First-principles data

When the reaction O-H* + MoCl5 → O-MoCl4* + HCl on OH-terminated α-cristobalite SiO<sub>2</sub>(101) (single silanols, 4.9 OH/nm²) (supercell area 1.63 nm², p<sub>gas</sub> = 10 Pa) is calculated with transition-state theory on r2SCAN+rVV10 (remark: not checked against measurements), the Arrhenius-form activation energy for release of the gaseous product from the surface at 250 °C is 0.43 eV, the log10 of the frequency factor for desorption of the gaseous product in s⁻¹ at 250 °C is 16.8 and the log10 of the first-order rate constant for desorption of the gaseous product in s⁻¹ at 250 °C is 12.6.
We ran transition-state theory on rev-vdW-DF2//r2SCAN+rVV10 on the reaction OH* + benzotriazole → C6H4N3* + H2O on amorphous HfO2 with 6.7 OH per nm² (1.19 nm² cell, gas at 10 Pa) (remark: not checked against measurements; one patch of a glass that a learned potential made; other bonds change too) and found that its Arrhenius-form activation energy for release of the gaseous product from the surface at 250 °C is 1.71 eV and its log10 of the first-order rate constant for desorption of the gaseous product in s⁻¹ at 250 °C is 0.3.